O interstitial at the (2 -3 5)/(-1 0 -1) asymmetric GB (104°) of NiSi (MnP structure), site ranked 141 of 156 from the most stable by a learned potential, 0.79 solute atoms per nm²; r²SCAN (remark: not checked against measurements; may depend on the cell's size); segregation energy E<sub>seg</sub> referenced to the lowest-energy site in bulk NiSi (negative = favorable): -0.10 eV